Task: estimate the MACE-MPA-0 (machine-learned potential) result for SrPbSn2O6 in Pmm2 (remark: without LO-TO splitting).
Answer: top zone-centre optical mode 694 cm-1